FrMnBr2Cl (space group Cmcm) | vdW-DF-cx+U+SOC (remark: not the ground state) | maximum atom-resolved spin moment 4.590 Bohr magnetons | highest atom-resolved orbital moment mL in absolute value 0.004 Bohr magnetons
Mn7S3Te4 (space group Imm2) | hybrid DFT (HSE06) (remark: not the ground state) | maximum atom-resolved spin moment 4.670 Bohr magnetons
Ca4AlCo3O10 (space group Cm) | HSEsol | maximum atom-resolved spin moment 2.948 Bohr magnetons
ilmenite-type TiNiO3 | WC (remark: not the ground state) | maximum atom-resolved spin moment 1.514 Bohr magnetons; vs experiment: ordered moment 2.3 μB (for Ni, neutron diffraction)
La2FeAlO6 (space group I4/m), under biaxial strain of +3% in the (001) plane, other dimensions fixed | r²SCAN+rVV10 (remark: not the ground state) | maximum atom-resolved spin moment 4.036 Bohr magnetons | total energy per atom referenced to zero strain 25.67 meV atom⁻¹ | average in-plane stress (tensile positive) 11.04 GPa
VSe (space group P6_3/mmc), under biaxial strain of -2.4% in the (0001) plane | hybrid DFT (HSE06) (remark: not the ground state) | maximum atom-resolved spin moment 2.720 Bohr magnetons | total energy per atom referenced to zero strain 10.96 meV atom⁻¹ | average in-plane stress (tensile positive) -3.837 GPa
Sr2MnO2Cl2 (space group I4/mmm), -0.8% uniaxial strain parallel to [001] | DFT (r2SCAN) | maximum atom-resolved spin moment 4.238 Bohr magnetons | total energy per atom referenced to zero strain 0.279 meV atom⁻¹ | σ (uniaxial, tension positive) -0.628 GPa
Ba2RuZnO6 (space group Fm-3m), +2% uniaxial strain parallel to [111] | hybrid DFT (HSE06) (remark: not the ground state; doubtful: the cells may be in different spin or electronic states, so their differences needn't come from the stated change) | maximum atom-resolved spin moment 1.272 Bohr magnetons | σ (uniaxial, tension positive) 3.538 GPa
BaIrPdO6 (space group P312), -1.6% biaxial strain in the (0001) plane | LAK | maximum atom-resolved spin moment 1.596 Bohr magnetons
Sr2CoZnO2Se2 (space group P3m1) | DFT (PBEsol) (remark: not the ground state; doubtful: the cells may be in different spin or electronic states, so their differences needn't come from the stated change) | maximum atom-resolved spin moment 2.133 Bohr magnetons
V2TiWS8 (space group Pmm2) | HISS | maximum atom-resolved spin moment 1.235 Bohr magnetons
LaGdLu2Co4Si4 (space group Imm2) | hybrid DFT (HSE06) (remark: doubtful: it relaxed to a cell whose proportions differ from the given one's by over 8%) | maximum atom-resolved spin moment 7.130 Bohr magnetons | mixing energy relative to LaLuCo2Si2 and GdLuCo2Si2 in the Imma structure 3.956 meV atom⁻¹
Ni2BiPO7 (space group Cm), with the lattice vectors of Ni2VPO7 | r²SCAN+rVV10 | maximum atom-resolved spin moment 1.674 Bohr magnetons
Mg3Mn3Se4Te2 (space group P3m1), +3% biaxial strain in the (0001) plane | DFT (r2SCAN) (remark: not the ground state) | maximum atom-resolved spin moment 4.555 Bohr magnetons | total energy per atom referenced to zero strain 12.17 meV atom⁻¹ | average in-plane stress (tensile positive) 2.261 GPa
CsOsF6 (space group R-3m), sheared by +1.2% between the [1-100] and [11-20] axes | r²SCAN+D3(BJ) | maximum atom-resolved spin moment 1.669 Bohr magnetons | total energy per atom referenced to zero strain 0.058 meV atom⁻¹ | shear stress 0.136 GPa
VSnS2Se2 (space group P-3m1), -1% biaxial strain in the (0001) plane | HSE06+D3(BJ) | maximum atom-resolved spin moment 1.299 Bohr magnetons | total energy per atom referenced to zero strain 2.100 meV atom⁻¹ | average in-plane stress (tensile positive) -1.640 GPa